Sr2NCl in #166, -4.5% equibiaxial strain in (0001) by HSE06@PBE → calculated smallest direct gap 3.029 eV